Calculated properties

Compound; Space group; Method; Result
B9 Ba1 Na1 O15; R3c; DFT-r2SCAN; mean electron effective mass 0.64 m_e
Ga1 Pd2 Te3; P-3m1; r2SCAN+rVV10; resistivity times mean free path along worst axis 32.0 ×10⁻¹⁶ Ω m²
Cr1 Mn2 O4; C2/c; DFT-HSE06; calculated least direct gap 2.69 eV
O3 Pd1 Ra1; P6_3/mmc; r2SCAN shifted to the HSE06 gap; "refractive index at long wavelengths 2.31; electronic permittivity 5.36; refractive index at 589 nm 2.43; birefringence at long wavelengths 0.268; birefringence at 589 nm 0.303; Abbe number 15"
As4 Ge3; P-43m; DFT-r2SCAN; "shear modulus 35.6 GPa; Young's modulus 88.0 GPa; Poisson ratio 0.23; density 5.27 g/cm³; hydrostatic bulk modulus 55.3 GPa; universal anisotropy index 0.27"
MgHgSe2; I-42d; r2SCAN+rVV10; "bulk over shear modulus 3.51; longitudinal sound speed 3.50 km/s; transverse sound speed 1.59 km/s; mean sound speed 1.79 km/s; Debye temperature 177 K; minimum lattice thermal conductivity 0.41 W/(m K)"
Ca1 Cu3 Ge1; Cmcm; DFT-r2SCAN; calculated band gap 0.00 eV
Ca1 Mo1 Ni1 P2; I-4m2; DFT-r2SCAN; "unscreened plasma energy of free electrons 3.31 eV; least unscreened plasma energy over polarisations 2.99 eV; lowest plasmon 18.45 eV; sunlight absorbed by an opaque piece 53 %; daylight through a 10 nm film 27 %; width of hyperbolic range 0.00 eV"